| Compound | Symmetry | Method | Atomic volume [Å^3/atom] |
|---|---|---|---|
| Si2O3(SO4) | C2221 | DFT-HSE06 | 14.8 |